According to DFT-HSE06, osmium substituting for titanium (Os(Ti)) in tetragonal SrTiO3 (I4/mcm) (charge +3, spin 1/2, about C1 symmetry, nucleus: Os with 6 O at 1.82 to 1.89 Å, part of the defect and with the most spin) (remark: transition-metal guests' couplings missed their lab check; some of the distortion may be the host's own; the orbital term is left out, and may be large; the isotropic part lacks core polarization; in a test radical the isotropic part was over 25% off the all-electron value) has a b(¹⁸⁹Os) (with A∥ = a + 2b) of -75.5 MHz.